compound, symmetry, case, functional, result
tetragonal In2Se5, "I4/m, tetragonal", -, r2SCAN+rVV10, rms displacement along one axis at 298 K (In) 0.132 Å; rms displacement along one axis at 298 K (Se) 0.123 Å
rhombohedral ordered Cs0.5K0.5ClO4, "R-3m, rhombohedral", CB electrons, r2SCAN+SOC, Seebeck coefficient at 900 K (doping 1e+18 per cm³) -564 μV/K; Seebeck coefficient at 900 K (doping 1e+19 per cm³) -367 μV/K; Seebeck coefficient at 900 K (doping 1e+20 per cm³) -180 μV/K